First-principles data

Hf$_{2}$ZrAgN (P4/mmm) by HSE => DOS within ~0.4 eV of E$_{F}$ 0.369 states/eV per atom